Within scalar-relativistic CCSD(T), an isolated C⁰–W⁰ atom pair (lowest electronic state found, head-on collision, by centre-of-mass energy) (remark: not checked against measurements; lacks spin-orbit coupling, which matters here) is found to have a distance of closest approach (at 1 eV) of 1.332 Å, a distance of closest approach (at 3 eV) of 1.292 Å, a distance of closest approach (at 10 eV) of 1.194 Å, a distance of closest approach (at 30 eV) of 1.044 Å and a distance of closest approach (at 100 eV) of 0.837 Å.
Within scalar-relativistic CCSD(T), an isolated Se⁰–Rb⁰ atom pair (lowest electronic state found, head-on collision, by centre-of-mass energy) (remark: not checked against measurements) is found to have a distance of closest approach (at 1000 eV) of 0.619 Å and a distance of closest approach (at 3000 eV) of 0.4347 Å.
an isolated S⁰–Ir⁰ atom pair (lowest electronic state found, head-on collision, by centre-of-mass energy) was studied in scalar-relativistic Hartree-Fock (remark: not checked against measurements; lacks spin-orbit coupling, which matters here), where its distance of closest approach (at 1 eV) equals 1.747 Å, its distance of closest approach (at 3 eV) equals 1.666 Å, its distance of closest approach (at 10 eV) equals 1.505 Å, its distance of closest approach (at 30 eV) equals 1.301 Å and its distance of closest approach (at 100 eV) equals 1.052 Å.
an isolated Zn⁰–Os⁰ atom pair (lowest electronic state found, head-on collision, by centre-of-mass energy) was studied in scalar-relativistic PBE0 (remark: not checked against measurements; lacks spin-orbit coupling, which matters here), where its distance of closest approach (at 1 eV) equals 1.990 Å, its distance of closest approach (at 3 eV) equals 1.852 Å, its distance of closest approach (at 10 eV) equals 1.622 Å, its distance of closest approach (at 30 eV) equals 1.378 Å and its distance of closest approach (at 100 eV) equals 1.105 Å.
an isolated Al⁰–Cr⁰ atom pair (lowest electronic state found, head-on collision, by centre-of-mass energy) was studied in scalar-relativistic MP2 (remark: not checked against measurements; less sure, as one determinant describes the pair poorly), where its distance of closest approach (at 10 eV) equals 1.436 Å, its distance of closest approach (at 30 eV) equals 1.168 Å and its distance of closest approach (at 100 eV) equals 0.907 Å.
an isolated B⁰–Mo⁰ atom pair (lowest electronic state found, head-on collision, by centre-of-mass energy) was studied in scalar-relativistic CCSD(T) (remark: not checked against measurements), where its distance of closest approach (at 1 eV) equals 1.427 Å, its distance of closest approach (at 3 eV) equals 1.353 Å, its distance of closest approach (at 10 eV) equals 1.209 Å, its distance of closest approach (at 30 eV) equals 1.020 Å, its distance of closest approach (at 100 eV) equals 0.792 Å and its distance of closest approach (at 300 eV) equals 0.579 Å.
Within scalar-relativistic MP2, an isolated Cu⁰–Lu⁰ atom pair (lowest electronic state found, head-on collision, by centre-of-mass energy) (remark: not checked against measurements) is found to have a distance of closest approach (at 1 eV) of 1.830 Å, a distance of closest approach (at 3 eV) of 1.726 Å and a distance of closest approach (at 10 eV) of 1.527 Å.
an isolated Sr⁰–Ba⁰ atom pair (lowest electronic state found, head-on collision, by centre-of-mass energy) was studied in scalar-relativistic PBE0 (remark: not checked against measurements), where its distance of closest approach (at 1000 eV) equals 0.704 Å and its distance of closest approach (at 3000 eV) equals 0.499 Å.
an isolated N⁰–Ni⁰ atom pair (lowest electronic state found, head-on collision, by centre-of-mass energy) was studied in scalar-relativistic PBE0 (remark: not checked against measurements), where its distance of closest approach (at 1000 eV) equals 0.3645 Å and its distance of closest approach (at 3000 eV) equals 0.226 Å.
Within scalar-relativistic Hartree-Fock, an isolated In⁰–Hf⁰ atom pair (lowest electronic state found, head-on collision, by centre-of-mass energy) (remark: not checked against measurements) is found to have a distance of closest approach (at 300 eV) of 0.973 Å, a distance of closest approach (at 1000 eV) of 0.732 Å and a distance of closest approach (at 3000 eV) of 0.538 Å.
an isolated O⁰–Zr⁰ atom pair (lowest electronic state found, head-on collision, by centre-of-mass energy) was studied in scalar-relativistic Hartree-Fock (remark: not checked against measurements), where its distance of closest approach (at 1000 eV) equals 0.4334 Å and its distance of closest approach (at 3000 eV) equals 0.282 Å.
an isolated pair of neutral As and Xe atoms (lowest electronic state found, head-on collision, by centre-of-mass energy) was studied in scalar-relativistic LDA (remark: not checked against measurements), where its distance of closest approach (at 1 eV) equals 2.406 Å, its distance of closest approach (at 3 eV) equals 2.090 Å, its distance of closest approach (at 10 eV) equals 1.791 Å, its distance of closest approach (at 30 eV) equals 1.509 Å, its distance of closest approach (at 100 eV) equals 1.188 Å and its distance of closest approach (at 300 eV) equals 0.919 Å.
an isolated pair of neutral Cl and Ti atoms (lowest electronic state found, head-on collision, by centre-of-mass energy) was studied in scalar-relativistic CCSD(T) (remark: not checked against measurements; less sure, as one determinant describes the pair poorly), where its distance of closest approach (at 1 eV) equals 1.647 Å and its distance of closest approach (at 3 eV) equals 1.581 Å.
Within scalar-relativistic CCSD(T), an isolated pair of neutral He and Pd atoms (lowest electronic state found, head-on collision, by centre-of-mass energy) (remark: not checked against measurements) is found to have a distance of closest approach (at 1000 eV) of 0.2724 Å and a distance of closest approach (at 3000 eV) of 0.1534 Å.
Within scalar-relativistic LDA, an isolated Ru⁰–Pb⁰ atom pair (lowest electronic state found, head-on collision, by centre-of-mass energy) (remark: not checked against measurements) is found to have a distance of closest approach (at 300 eV) of 0.997 Å, a distance of closest approach (at 1000 eV) of 0.749 Å and a distance of closest approach (at 3000 eV) of 0.550 Å.
a neutral In atom interacting with a second neutral In atom in vacuum (lowest electronic state found, head-on collision, by centre-of-mass energy) was studied in scalar-relativistic MP2 (remark: not checked against measurements), where its distance of closest approach (at 1 eV) equals 2.117 Å, its distance of closest approach (at 3 eV) equals 1.980 Å, its distance of closest approach (at 10 eV) equals 1.753 Å, its distance of closest approach (at 30 eV) equals 1.508 Å, its distance of closest approach (at 100 eV) equals 1.235 Å and its distance of closest approach (at 300 eV) equals 0.982 Å.